an optimally tuned hybrid (PBE-based, with a spin-orbit correction) run on BaY₂S₄ (Pnma) finished: calculated excess of the least direct gap over the band gap, by the optimally tuned hybrid = 0.00 eV
an optimally tuned hybrid (PBE-based) run on Ca₃Al₂O₆ (P2₁) finished: calculated excess of the least direct gap over the band gap, by the optimally tuned hybrid = 0.08 eV, tuned share of exact exchange at short range = 33.8 %, spread of the Wannier function that it's tuned on = 1.00 Å²